DFT results

WTi3Si4 (Pmm2), +1% biaxial strain in the (010) plane, other dimensions held
functional: PW91
D(E) averaged from about 0.2 eV below to about 0.2 eV above E_F: 0.504 states/eV per atom